DFT results

Formula & Case & Theory & Remark & Result \\
\hline
amorphous SiO₂ with a methylated surface, used as a model of SiOCH, having 2.8 Si-CH₃ and 1.4 OH per square nanometer & reaction O-H* + SiH2(NEt2)2 → O-SiH2(NEt2)* + HNEt2 (SiH2(NEt2)2 = bis(diethylamino)silane), 1.45 nm² supercell & r2SCAN+rVV10 & one patch of a glass that a learned potential made; the slab may have a lower form & H–N separation at the saddle point for the bond that forms 1.07 Å; Si–O separation at the saddle point for the bond that forms 2.54 Å; O–H separation at the saddle point for the bond that breaks 1.55 Å; Si–N separation at the saddle point for the bond that breaks 1.87 Å; TS imaginary frequency (lower bound) 83 cm^-1; ZPE correction to ETS (reference: separated reactants) 0.10 eV \\
clean TiN(100) & reaction Hacac → acac* + H* (by O-H scission, with the H going to the surface's N; Hacac = acetylacetone (enol)), 1.16 nm² supercell & r2SCAN+rVV10 & a structure isn't fully relaxed & H–N separation at the saddle point for the bond that forms 1.37 Å; O–H separation at the saddle point for the bond that breaks 1.14 Å; TS imaginary frequency (lower bound) 891 cm^-1; ZPE correction to ETS (reference: separated reactants) -0.13 eV \\